Compound	Space group	Method	NN Y–O separation [Å]	NN Ir–P separation [Å]	NN La–O separation [Å]
tetragonal Ir2YLaP2O2	P4mm	r2SCAN	2.25	2.36	2.36